{"formula": "low-density a-InGaZnO4 model with ρ = 5.53 g·cm⁻³", "case": "O atom (bonded to 3 In; 3.32 Å from the defect) at an O vacancy (charge 0; the missing O was bonded to 4 In; nearest metals In at 2.0 Å, In at 2.1 Å, In at 2.5 Å, In at 2.5 Å and Ga at 3.5 Å)", "xc": "HSE06 on r²SCAN geometries", "remark": "such values missed their lab check; a learned potential made the glass", "nuclear quadrupole coupling constant C_Q of ¹⁷O [MHz]": 5.46}